crystal	space group	functional	result	lab value
MgIn4	I4/m	DFT-r2SCAN	EFG Vzz (Mg) 0.12 ×10²¹ V/m²; asymmetry parameter η of the Mg EFG tensor 0.00; Mg quadrupolar coupling constant CQ (absolute value) 0.554 MHz; highest nuclear quadrupole resonance frequency of magnesium 0.166 MHz; EFG Vzz (In) 2.71 ×10²¹ V/m²; asymmetry parameter η of the In EFG tensor 0.23	-
Mg6Ga10Al	P-31m	DFT-r2SCAN	g(EF) 0.37 per eV per atom	-
Sr3EuN2Cl2	Cm	DFT-r2SCAN	magnetization M 0.88 μB/atom	-
Mg2RhZn6	P-3m1	DFT-r2SCAN	wavelength of the reflectance dip 520 nm; reflectance at the dip minimum 62 %	-
CsK2InO3	C2/m	DFT-r2SCAN	EFG Vzz (Cs) 6.35 ×10²¹ V/m²; asymmetry parameter η of the Cs EFG tensor 0.07; Cs quadrupolar coupling constant CQ (absolute value) 0.527 MHz; highest nuclear quadrupole resonance frequency of cesium 0.113 MHz; EFG Vzz (In) 15.3 ×10²¹ V/m²; asymmetry parameter η of the In EFG tensor 0.13	-
SiAsTe3	R-3	r²SCAN+rVV10 shifted to the HSE06 gap	n⊥c (λ = 589 nm) 5.19; n (E ∥ c, λ = 589 nm) 5.63	-
Ir2NbGa	I4/mmm	DFT-r2SCAN	Ga quadrupolar coupling constant CQ (absolute value) 13.0 MHz; highest nuclear quadrupole resonance frequency of gallium 6.51 MHz	-
SrCa2AuN	P4/mmm	DFT-r2SCAN	shear modulus μ 29.5 GPa; Young's modulus (Y) 74.7 GPa; lateral contraction ratio ν 0.27; ρ_calc 5.25 g cm⁻³; bulk modulus B 53.6 GPa; universal anisotropy 0.41	-
CuAm2(SO4)2(TeO3)2	P-1	r²SCAN+U	E above hull 0.0 meV per atom; ρ_calc 6.14 g cm⁻³; energy of formation including the spin-orbit interaction -1.930 eV per atom	-
calcium stannate	I4/mcm	DFT-HSE06	calculated bandgap 4.05 eV	CaSnO3 (perovskite, Pnma): optical gap 4.44 eV
KSrScCl6	P-31c	r²SCAN+rVV10	in-plane (ab) hole effective mass 17 m_e; effective hole mass along the crystallographic c axis 2.5 m_e	-
C4H5IN4O2	P-1	r²SCAN+rVV10	C24 1.6 GPa; C25 -0.5 GPa; C26 6.1 GPa; C34 2.4 GPa; C35 -8.3 GPa; C36 0.0 GPa	-